DFT results

tetragonal KMn3CuAs3 (P4/nmm) | r²SCAN | calculated density 4.96 g/cm³ | energy relative to competing phases 26 meV per atom | atomisation energy per atom 3.35 eV/atom | DOS at the Fermi level 0.33 per eV per atom